Simulation summary

r2SCAN+rVV10 gives monoclinic Nb2Sr5O10 in P2_1 a shear modulus of 38 GPa and a Young's modulus of 99 GPa.

r2SCAN gives tetragonal ThGa2Na2Si3O12 in I4_1/acd a shear modulus of 82 GPa and a Young's modulus of 211 GPa.

r2SCAN+rVV10 predicts that tetragonal Ga2In2Pt3Cs in P4mm has a shear modulus of 16 GPa and a Young's modulus of 39 GPa.

r2SCAN predicts that rhombohedral Sc2CO in R-3m has a shear modulus of 128 GPa and a Young's modulus of 308 GPa.

r2SCAN gives orthorhombic NiScB4 in Pbam a shear modulus of 155 GPa and a Young's modulus of 376 GPa.

r2SCAN predicts that tetragonal ordered Hf0.25Ti0.75SiO4 in P-4m2 has a shear modulus of 110 GPa and a Young's modulus of 286 GPa.

PBEsol gives tetragonal NbCrN in P4/nmm a shear modulus of 175 GPa and a Young's modulus of 441 GPa.

r2SCAN gives orthorhombic Ga3Hg2La in Cmcm a shear modulus of 12 GPa and a Young's modulus of 34 GPa.